Simulation summary

Task: estimate the DD-r²SCANH result for Y2C3N6 (C2/m) (+2.4% biaxial strain in the (001) plane, other dimensions held).
Answer: calculated band-gap energy 4.38 eV

Task: estimate the PET-OMat-S (machine-learned potential) result for C2GePb2Sn (No. 119).
Answer: E_form 0.96 eV atom⁻¹

Q: What does LAK give for Al4Cu3Pt (No. 229) (remark: doubtful: it includes the strain energy of another functional's geometry)?
A: The E_form is -0.41 eV atom⁻¹.

Task: estimate the DFT-PBEsol result for Co5NbTi4 (No. 123) (external pressure of 8 GPa) (remark: doubtful).
Answer: net magnetization 0.16 μB/atom

Q: What does DFT-PBEsol give for Ti5CuNi2 (P42/mmc)?
A: The E_form is -0.16 eV atom⁻¹.

Q: What does optPBE-vdW give for Br3F (No. 36) (external pressure of 6 GPa)?
A: The calculated band-gap energy is 0.79 eV.

Q: What does DFT-HSE06 give for MgSiSr (No. 62) ([100] axis strained uniaxially by +1%)?
A: The calculated minimum direct band gap is 0.425 eV, the total energy per atom referenced to zero strain is 0.729 meV per atom and the longitudinal stress in uniaxial tension (+) or compression (−) is 0.959 GPa.

Q: What does PBEsol+DMFT give for Al4Co8HfNb3 (No. 221)?
A: The maximum long-time d-shell magnetic moment in the paramagnetic phase is 0.506 μB, the largest unscreened (instantaneous) d-shell local moment is 1.702 μB and the quasiparticle mass enhancement is 1.944.

Q: What does HSE06+D3 give for C6H8FNSe2 (P41)?
A: The mean atomic volume is 10.8 A^3/atom.

Task: estimate the rigid-ion Morse (force field) result for Ba2O3Zn (No. 164) (remark: doubtful: it relaxed to a cell whose proportions differ from the given one's by over 8%).
Answer: elastic stiffness constant C11 24.16 GPa, elastic stiffness constant C12 119.8 GPa, elastic stiffness constant C13 54.47 GPa, elastic stiffness constant C33 155.3 GPa and elastic stiffness constant C44 45.36 GPa

Task: estimate the DFT-r2SCAN result for Nb8Ru (No. 139).
Answer: mean atomic volume 17.4 A^3/atom

Task: estimate the DFT-r2SCAN result for Be4HgS3Se2 (No. 44).
Answer: hole effective mass (harmonic mean over directions) 0.510 m0